r2SCAN gives PmBiO4 (C2/c) an effective mass of electrons of 0.40 m₀.
r²SCAN+rVV10 gives C5H12CuN2O4 (P-1, #2) an effective mass of electrons of 47.00 m₀.